Simulation summary

We ran r2SCAN+rVV10 on Cl adsorbed on clean Ru(10-10), coverage 2.2 nm⁻² (surface unit cell of 0.92 nm²) (remark: from a provisional projection; its electronic state is in doubt; r2SCAN+rVV10's magnetism here may be an artefact) and found that its ICOHP_avg,before of retained Ru–Ru back bonds for surface Ru that ends up bonded to 1 added Cl is -1.64 eV and its average back-bond ICOHP to Ru after surface modification (unbroken bonds, surface Ru with 1 added Cl) is -1.55 eV.